Q: What does r²SCAN give for the point defect Bi(Sc)× in Bi3ScS6 (P21/m) (calculated in a cell of 40 atoms)?
A: The mean outward shift of the defect site's first shell of neighbours is 0.138 Å and the largest shift of a host atom is 0.174 Å.

Task: estimate the HSE result for the point defect Al(Ga)× (site 2 of 3) in ordered Ga0.75Al0.25N (R3m) (32-atom supercell, referenced to the pure elements).
Answer: formation energy -1.87 eV